Simulation summary

At the r2SCAN level, In$_{2}$SSe$_{2}$ [Cm] shows a cell parameter a of 7.095 Å, a unit-cell parameter b of 12.22 Å, a length of lattice vector c of 4.107 Å, a volumetric mass density of 4.801 g/cm^3, an average nearest-neighbor distance of 2.494 Å and a mean interatomic distance between selenium and its 3 nearest neighbouring atoms of 2.638 Å.
At the r2SCAN+SOC level, Nb$_{3}$W$_{2}$Mo$_{2}$ [R$\bar{3}$m] shows a V/N of 16.6 Å3/atom.
According to HSE06, SnGeSi$_{8}$C$_{2}$ [Cm] has an E$_{f}$ of 0.43 eV/atom.
At the AM05 level, MgCd$_{4}$Te$_{2}$Se$_{3}$ [P1] shows a harmonic average of the effective mass of holes over crystal directions of 0.230 m_e.